Crystal & System & Theory & Remark & Result \\
\hline
t-HfO$_2$ (110) slab in vacuum (P42/nmc, 5 cation layers) & indices based on a 3.6 × 3.6 × 5.2 Å unit cell, bare surfaces, symmetry preserved & r2SCAN+rVV10 & this method missed its lab check; keeps its phase only while its symmetry is held & percentage change from bulk in the separation of cation layers 1 and 2 (labelled from the surface inwards, mean of upper and lower faces) 2.5 %; percentage change from bulk in the separation of cation layers 2 and 3 (labelled from the surface inwards, mean of upper and lower faces) 1.2 % \\
free-standing ZrO$_2$ slab (parent phase: polar orthorhombic Pca21, orientation: (111), cation layers: 5) & polar axis ∥ c, 1×2 cell (92 Å²), OH⁻ adsorption on the (+) face and H⁺ adsorption on the (−) face, 1 each per cell & r2SCAN+rVV10 & not checked against measurements & interlayer relaxation between cation layers 1 and 2 relative to the bulk (numbered from the positive polar surface) 0.4 %; interlayer relaxation between cation layers 2 and 3 relative to the bulk (numbered from the positive polar surface) 0.1 %; interlayer relaxation between cation layers 3 and 4 relative to the bulk (numbered from the positive polar surface) 0.2 %; interlayer relaxation between cation layers 4 and 5 relative to the bulk (numbered from the positive polar surface) -0.3 % \\
free-standing (110) film of 8 cation layers cut from zinc blende (F-43m) ZnO & Miller indices referred to a 4.5 × 4.5 × 4.5 Å cell, clean surface & r2SCAN+rVV10 & this method missed its lab check & percentage change from bulk in the separation of cation layers 1 and 2 (labelled from the surface inwards, mean of upper and lower faces) -17.8 %; percentage change from bulk in the separation of cation layers 2 and 3 (labelled from the surface inwards, mean of upper and lower faces) 4.9 %; percentage change from bulk in the separation of cation layers 3 and 4 (labelled from the surface inwards, mean of upper and lower faces) -2.3 %; percentage change from bulk in the separation of cation layers 4 and 5 (labelled from the surface inwards, mean of upper and lower faces) 1.8 % \\
isolated slab with 6 metal-atom layers built from bulk antipolar Pbca Hf$_{0.5}$Zr$_{0.5}$O$_2$ in the (100) orientation & indexing cell: 10.0 × 5.2 × 5.1 Å, cation order: alternating Hf/Zr planes, H$_2$O coverage: 1 per 27 Å² cell on each face & r2SCAN+rVV10 & not checked against measurements & percentage change from bulk in the separation of cation layers 1 and 2 (labelled from the surface inwards, mean of upper and lower faces) -0.5 %; percentage change from bulk in the separation of cation layers 2 and 3 (labelled from the surface inwards, mean of upper and lower faces) 0.0 %; percentage change from bulk in the separation of cation layers 3 and 4 (labelled from the surface inwards, mean of upper and lower faces) -0.3 % \\
free-standing (10$\bar{1}$0)-cut membrane of corundum-structured Ga$_2$O$_3$ (R$\bar{3}$c) comprising 6 cationic layers & Miller indices referred to a 5.0 × 5.0 × 13.4 Å cell, clean surface & r2SCAN+rVV10 & this method missed its lab check & percentage change from bulk in the separation of cation layers 1 and 2 (labelled from the surface inwards, mean of upper and lower faces) -32.2 %; percentage change from bulk in the separation of cation layers 2 and 3 (labelled from the surface inwards, mean of upper and lower faces) 21.2 %; percentage change from bulk in the separation of cation layers 3 and 4 (labelled from the surface inwards, mean of upper and lower faces) -14.5 % \\
isolated slab of 6 cation layers cleaved from bulk brookite TiO$_2$ parallel to (100) & orientation referred to a 9.2 Å × 5.4 Å × 5.1 Å cell, in-plane strain ε$_{xx}$ = ε$_{yy}$ = -2%, uncovered faces & r2SCAN+rVV10 & this method missed its lab check & percentage change from bulk in the separation of cation layers 1 and 2 (labelled from the surface inwards, mean of upper and lower faces) -3.0 %; percentage change from bulk in the separation of cation layers 2 and 3 (labelled from the surface inwards, mean of upper and lower faces) 0.0 %; percentage change from bulk in the separation of cation layers 3 and 4 (labelled from the surface inwards, mean of upper and lower faces) -0.6 % \\
unsupported monoclinic θ-Al$_2$O$_3$(100) film (C2/m, 6 cation layers) & indexed on a 11.8 × 2.9 × 5.6 Å cell, 2×1 cell, with 2 × (O replaced by 2 F) on each face per 33 Å² cell & r2SCAN+rVV10 & not checked against measurements & percentage change from bulk in the separation of cation layers 1 and 2 (labelled from the surface inwards, mean of upper and lower faces) 0.9 %; percentage change from bulk in the separation of cation layers 2 and 3 (labelled from the surface inwards, mean of upper and lower faces) -0.2 %; percentage change from bulk in the separation of cation layers 3 and 4 (labelled from the surface inwards, mean of upper and lower faces) 0.0 % \\
(0001)-cut slab of B4 (wurtzite, P63mc) AlN with 10 cationic layers and vacuum on both sides & 2×2 supercell, 3 OH⁻ adsorbed on the positive surface and as many H⁺ on the negative surface per 33 Å² cell & r2SCAN+rVV10 & not checked against measurements & interlayer relaxation between cation layers 1 and 2 relative to the bulk (numbered from the positive polar surface) 8.6 %; interlayer relaxation between cation layers 2 and 3 relative to the bulk (numbered from the positive polar surface) 0.2 %; interlayer relaxation between cation layers 3 and 4 relative to the bulk (numbered from the positive polar surface) 0.4 %; interlayer relaxation between cation layers 4 and 5 relative to the bulk (numbered from the positive polar surface) 0.4 %; interlayer relaxation between cation layers 5 and 6 relative to the bulk (numbered from the positive polar surface) 0.4 %; interlayer relaxation between cation layers 6 and 7 relative to the bulk (numbered from the positive polar surface) 0.4 % \\